DFT results

We ran HSEsol on monoclinic VCa2O3 (space group C2/m) and found that its calculated E_gap is 2.67 eV. We ran DFT (r2SCAN) on cubic RhZrAs (space group F-43m) and found that its ΔHf is -1.16 eV/atom. We ran DFT (PBEsol) on orthorhombic HgMg2STe2 (space group Imm2) and found that its ΔHf is -0.67 eV/atom. When V2Mn3 (space group I4/mmm) (on the lattice of V2Ru3) is calculated with DFT (PBEsol) (remark: doubtful), the density of states within about 0.2 eV of the Fermi energy is 0.885 states/eV per atom, the spin polarization ratio near the Fermi energy is 26.65 % and the max. atomic spin moment ms is 1.585 μ_B. We ran DFT (LDA) on Ca2GaNbO6 (space group I4/m) and found that its ΔHf is -3.11 eV/atom. When rhombohedral AlCuMo3Nb3 (space group R3) is calculated with hybrid DFT (HSE06), the density of states within about 0.2 eV of the Fermi energy is 0.757 states/eV per atom. When rhombohedral SnCoNa2I6 (space group R3) is calculated with hybrid DFT (HSE06) (remark: doubtful: the run may have ended in a false, metastable or unconverged electronic or spin state), the max. atomic spin moment ms is 1.904 μ_B. We ran HISS+SOC on trigonal RhCdTlCl6 (space group P312) (-0.5% biaxial strain in the (10-10) plane) and found that its calculated minimum direct band gap is 4.002 eV, its total energy per atom referenced to zero strain is 0.139 meV per atom and its half-trace of the in-plane stress tensor (compression negative) is -0.154 GPa. When monoclinic Ag2P2O7 (space group C2/m) is calculated with DFT (r2SCAN) (remark: without LO-TO splitting), the highest-frequency Γ mode without LO–TO splitting is 1111 cm^-1. We ran DFT (PBEsol) on rhombohedral Ga5In3P2As6 (space group R3m) (+2.4% shear strain between [1-100] and [0001]) and found that its lowest ω_opt(Γ) (< 0 if imaginary) is 25.27 cm^-1. When orthorhombic In2Ca2I5Cl (space group Amm2) is calculated with DFT (PBEsol), the calculated E_gap is 2.59 eV. When tetragonal MgCd4S5 (space group I-4m2) is calculated with hybrid DFT (HSE06), the ΔHf is -0.94 eV/atom. When Cs2Pb2STe2 (space group C2/m) is calculated with DFT (r2SCAN), the electron effective mass m* is 0.65 mₑ. We ran r²SCAN+rVV10 on tetragonal Ag5Fe4 (space group I4/mmm) and found that its cell volume per atom is 15.0 Å^3/atom. When Sr4ZnCuO6 (space group C2/m) is calculated with DFT (PBEsol), the bulk modulus B0 is 104 GPa. When monoclinic InNaRb2I4 (space group P2/m) is calculated with PET-OMAD-S+D3(BJ) (machine-learned potential), the bulk modulus B0 is 17 GPa. When AgRhPt2Al4 (space group P4mm) is calculated with hybrid DFT (HSE06), the density of states within about 0.2 eV of the Fermi energy is 0.271 states/eV per atom. When orthorhombic Pd3PtGe2Si2 (space group Amm2) is calculated with LAK (remark: doubtful: it includes the strain energy of another functional's geometry), the ΔHf is -0.28 eV/atom. We ran DFT (r2SCAN) on tetragonal Pd2YAl (space group P4/mmm) and found that its density ρ is 7.798 g/cc, its mean nearest-neighbour distance is 2.753 Å, its unit-cell edge length a is 3.155 Å, its unit-cell edge length c is 7.030 Å and its avg. NN distance at the Al site (8 neighbors) is 2.654 Å. We ran DFT (r2SCAN) on cubic InZr7 (space group Fm-3m) and found that its cell volume per atom is 23.0 Å^3/atom. When half-Heusler lithium zinc arsenide (space group F-43m) (-2% uniaxial strain along [110]) is calculated with DFT (r2SCAN), the total energy per atom referenced to zero strain is 2.644 meV per atom and the longitudinal stress in uniaxial tension (+) or compression (−) is -2.429 GPa. We ran r²SCAN0 on rhombohedral AuK3C4N4 (space group R3c) and found that its calculated E_gap is 6.70 eV. We ran PET-OMAD-S (machine-learned potential) on rhombohedral sodium bismuth sulfide (space group R3m) and found that its c44 is 8.23 GPa, its ν_VRH is 0.317, its polycrystalline longitudinal elastic wave velocity vl is 3.487 km s⁻¹, its transverse sound velocity vt of the polycrystalline aggregate is 1.804 km s⁻¹ and its elastic Debye temperature θD is 208.4 K. When cubic CdHe2HfF6 (space group Fm-3m) is calculated with DFT (r2SCAN) (remark: doubtful), the harmonic average of the effective mass of holes over crystal directions is 0.982 mₑ.